Simulation summary

BiSc3N (Pm-3m, No. 221) (using the Sc3InN cell parameters) was studied in PET-OMat-S (machine-learned potential), where its longitudinal sound velocity v_l (polycrystalline) equals 4.842 km s⁻¹, its transverse elastic wave velocity in the polycrystal equals 2.488 km s⁻¹ and its Debye temperature Θ_D from the average sound velocity equals 317.2 K.
Within AM05, PbS (I4/mmm) is found to have a calculated bandgap of 0.28 eV. In experiments on PbS (phase not stated), the band gap is 0.41 eV (bulk crystal).
SrHfS3 (Cmcm) was studied in M08-SO, where its calculated bandgap equals 3.99 eV.
Pd3RuNb2Si4 (P-4m2, No. 115) (under an applied pressure of 15 GPa) was studied in r²SCAN, where its mean atomic volume equals 14.3 Å³/atom.
Within MACE-MPA-0 (machine-learned potential), Cu4Cd3Rh (I4/mmm, No. 139) (using the RhAu3Cu4 cell parameters) is found to have a bulk elastic modulus of 146 GPa.
Within PET-OMat-S (machine-learned potential), TaInCr2O6 (R3, No. 146) (remark: without LO-TO splitting) is found to have a maximum zone-center phonon frequency (no LO-TO splitting) of 709 cm⁻¹.
Pd5Mo (P-62m, No. 189) was studied in HISS, where its calculated bandgap equals 0.00 eV.
Within SOGGA11, MgHg2S2Se (Cmc21) is found to have an electron band mass of 0.18 m₀.